Simulation summary

cubic ZnS(110)/orthorhombic RuAs₂(010) interface, fit 3 by r2SCAN+rVV10 with HSE06 band edges => VBO (ZnS relative to RuAs₂) -1.01 eV, CBO (ZnS relative to RuAs₂) 1.39 eV
orthorhombic MoO₃(100)/trigonal HfS₂(0001) interface by r2SCAN+rVV10 with HSE06 band edges => VBO (MoO₃ relative to HfS₂) -2.31 eV, CBO (MoO₃ relative to HfS₂) -0.956 eV
rock-salt LiI(100)/rock-salt LiH(100) interface by r2SCAN+rVV10 with HSE06 band edges => VBO (LiI relative to LiH) -0.858 eV, CBO (LiI relative to LiH) 0.143 eV
rhombohedral KErS₂(101̄4)/cubic SrTiO₃(110) interface by r2SCAN+rVV10 with HSE06 band edges (remark: 4f levels left out) => VBO (KErS₂ relative to SrTiO₃) 2.00 eV, CBO (KErS₂ relative to SrTiO₃) 1.86 eV
rhombohedral NaLuS₂(0001)/cubic CaS(100) interface, fit 2 by r2SCAN+rVV10 with HSE06 band edges => VBO (NaLuS₂ relative to CaS) 0.846 eV, CBO (NaLuS₂ relative to CaS) 0.698 eV
cubic CdS(110)/monoclinic As₂Te₃(201) interface by r2SCAN+rVV10 with HSE06 band edges => VBO (CdS relative to As₂Te₃) -1.13 eV, CBO (CdS relative to As₂Te₃) 0.311 eV
scheelite-type SrZnF₄(101)/trigonal MgAl₂C₂(101̄1) interface by r2SCAN+rVV10 with HSE06 band edges => VBO (SrZnF₄ relative to MgAl₂C₂) -5.33 eV, CBO (SrZnF₄ relative to MgAl₂C₂) -0.198 eV
cubic ZnSe(100)/tetragonal Cu₂ZnGeSe₄(001) interface by r2SCAN+rVV10 with HSE06 band edges => VBO (ZnSe relative to Cu₂ZnGeSe₄) -0.0256 eV, CBO (ZnSe relative to Cu₂ZnGeSe₄) 1.52 eV